First-principles data

monoclinic ZrO2 (P21/c), N_O-F_i, charge -1, spin 1/2, on the O site with 3 Zr at a mean 2.09 Å, about C1 symmetry, nucleus: Zr with 6 O at 2.08 to 2.32 Å, 1 N at 2.12 Å and 1 F at 2.28 Å, 2.12 Å from the atom with the most spin by r2SCAN on HSE06 geometries (remark: this charge is never the stable one; the sign means little, as η is near 1) -> CQ(⁹¹Zr) 17.6 MHz